At the r2SCAN+rVV10 level, CsNb2PS10 [Pc] shows an electron eff. mass (3° off the (100) normal) of 4.1 m0, a me*[010] of 5.4 m0 and an effective mass of electrons at an angle of 3° to the crystallographic c axis of 11 m0.